DFT results

rearranged form of bare C54-TiSi₂(001), after adsorbing 15.3 S per nm², cell area 1.57 nm² | r2SCAN+rVV10 (remark: a rebuilt layer, which a real surface needn't reach; from a provisional projection) | initial mean ICOHP of intact Ti–Si backbonds, surface Ti later bonded to 1 added S -1.53 eV | final-state average ICOHP of the unbroken back bonds to Si of surface Ti atoms having 1 added S neighbors -1.50 eV